Crystal & System & Theory & Remark & Relative energy ΔE referenced to 0.5 perovskite BaTiO$_{3}$ and 0.5 perovskite CaTiO$_{3}$ [meV per formula unit] \\
\hline
(111)-oriented BaTiO$_{3}$/CaTiO$_{3}$ perovskite superlattice & repeating sequence of 2 then 2 cation planes, unstressed cell & HSE06 on r2SCAN+rVV10 geometries & not checked against measurements & 163.9 \\